{"formula": "rutile (TiO2)", "case": "(100) face, 4.6 Å thick film", "xc": "DFT-HSE06", "electron affinity χ [eV]": 4.19, "measured": "TiO2 (rutile, P42/mnm): electron affinity 3.9 eV (approximate)"}
{"formula": "GaAl5P6", "sg": "C222", "case": "neutral P vacancy (next to 3 Al and 1 Ga), 24-atom cell", "xc": "DFT-PBE", "average outward breathing displacement of the defect's nearest neighbours [Å]": -0.172, "maximum host-atom displacement [Å]": 0.296}
{"formula": "thortveitite-type Cd2V2O7", "case": "(110) face, 11.1 Å thick film", "xc": "PBE0", "theoretical smallest direct gap [eV]": 5.034}
{"formula": "HfZrV2S3Se5", "case": "sheet", "xc": "DFT-r2SCAN", "remark": "doubtful: it includes the strain energy of another functional's geometry", "formation energy [eV/atom]": -1.22}
{"formula": "ThAl3", "sg": "P63/mmc", "xc": "MACE-MPA-0 (machine-learned potential)", "G_VRH [GPa]": 42.37, "Hill-averaged Young's modulus [GPa]": 111.1, "elastic stiffness constant C11 [GPa]": 135.5, "elastic stiffness constant C12 [GPa]": 75.74, "elastic stiffness constant C13 [GPa]": 75.41, "elastic stiffness constant C33 [GPa]": 163.9}
{"formula": "Sr3Fe2O5", "sg": "Immm, orthorhombic", "xc": "SevenNet-0 (machine-learned potential)", "bulk modulus K [GPa]": 87}
{"formula": "MgAl", "sg": "R-3m, rhombohedral", "xc": "PBE+rVV10L", "DOS within ~0.2 eV of E_F [states/eV per atom]": 0.416, "average electron speed at the Fermi level [10⁵ m/s]": 12.04}
{"formula": "wurtzite MgS", "sg": "P63mc", "case": "(10-10) surface, 7.0 Å film", "xc": "LAK", "electron affinity χ [eV]": 2.66}
{"formula": "ordered MoS1.5Se0.5", "sg": "P21/m, monoclinic", "xc": "r2SCAN+rVV10", "volume per atom [A^3/atom]": 18.8}
{"formula": "CuAlTe2", "sg": "I-42d, tetragonal", "case": "(110) face, 8.5 Å thick film", "xc": "PBE+D3(BJ)", "valence band maximum below the vacuum level [eV]": 4.97}
{"formula": "ordered Hf0.5Ti0.5O2", "sg": "I41/a, tetragonal", "xc": "DFT-PBE", "volume per atom [A^3/atom]": 10.8}
{"formula": "Al2CS", "sg": "R3m, rhombohedral", "case": "(11-20) face, 3.4 Å thick film", "xc": "DFT (LDA)", "surface energy [J/m²]": 1.04}
{"formula": "CdAs", "sg": "Pbca, orthorhombic", "case": "(010) face, 3.9 Å thick film", "xc": "DFT-PBEsol", "mean nearest-neighbor separation [Å]": 2.563, "film thickness measured between the outermost atomic centers [Å]": 2.031, "shortest nearest-neighbor distance [Å]": 2.539}
{"formula": "B3N2P", "sg": "P3m1, trigonal", "case": "S replacing P, site fraction 1/4", "xc": "DFT (LDA)", "DOS within ~0.4 eV of E_F [states/eV per atom]": 0.087}
{"formula": "ordered In0.5Ga0.5Te", "sg": "R-3m, rhombohedral", "xc": "DFT-r2SCAN", "DOS within ~0.4 eV of E_F [states/eV per atom]": 0.391}
{"formula": "ZrGeSb", "sg": "P4/nmm, tetragonal", "case": "(100) face, 9.5 Å thick film", "xc": "DFT-PBEsol", "electron work function [eV]": 4.15}